[r2SCAN] tetragonal Pt₃Ag in P4/mmm: absorption of a small sphere in water (400 to 700 nm) = 15 μm²/μm³, absorption of a small sphere in water (700 to 1350 nm) = 2.8 μm²/μm³
[r2SCAN] Y2PdZn3 in Pmm2: absorption of a small sphere in water (400 to 700 nm) = 35 μm²/μm³, absorption of a small sphere in water (700 to 1350 nm) = 4.1 μm²/μm³
[r2SCAN] Mg5PdAu2 in Pbam: absorption of a small sphere in water (400 to 700 nm) = 18 μm²/μm³, absorption of a small sphere in water (700 to 1350 nm) = 1.7 μm²/μm³
[r2SCAN] orthorhombic BaIn₄Ga₂ in Cmmm: absorption of a small sphere in water (400 to 700 nm) = 11 μm²/μm³, absorption of a small sphere in water (700 to 1350 nm) = 2.6 μm²/μm³
[r2SCAN] cubic RuIrCuSi in F-43m: absorption of a small sphere in water (400 to 700 nm) = 17 μm²/μm³, absorption of a small sphere in water (700 to 1350 nm) = 6.2 μm²/μm³
[r2SCAN] Ca2In7Sn2 in C2/m: absorption of a small sphere in water (400 to 700 nm) = 10 μm²/μm³, absorption of a small sphere in water (700 to 1350 nm) = 2.2 μm²/μm³
[r2SCAN] tetragonal Ba₂Pd₄BiAs₃ in P-4m2: absorption of a small sphere in water (400 to 700 nm) = 27 μm²/μm³, absorption of a small sphere in water (700 to 1350 nm) = 7.1 μm²/μm³
[r2SCAN] tetragonal Ta₂Ru₅SnB₂ in P4/mbm: absorption of a small sphere in water (400 to 700 nm) = 7.3 μm²/μm³, absorption of a small sphere in water (700 to 1350 nm) = 2.6 μm²/μm³
[r2SCAN] orthorhombic Ba₆Mg₅In in Immm: absorption of a small sphere in water (400 to 700 nm) = 30 μm²/μm³, absorption of a small sphere in water (700 to 1350 nm) = 9.8 μm²/μm³
[r2SCAN+rVV10] orthorhombic La₄PtTe₃ in Cmmm: absorption of a small sphere in water (400 to 700 nm) = 10 μm²/μm³, absorption of a small sphere in water (700 to 1350 nm) = 14 μm²/μm³
[r2SCAN] Hf4PdCuP2 in Pm: absorption of a small sphere in water (400 to 700 nm) = 14 μm²/μm³, absorption of a small sphere in water (700 to 1350 nm) = 7.0 μm²/μm³
[r2SCAN] orthorhombic Y₂Al₃ in Immm: absorption of a small sphere in water (400 to 700 nm) = 15 μm²/μm³, absorption of a small sphere in water (700 to 1350 nm) = 5.4 μm²/μm³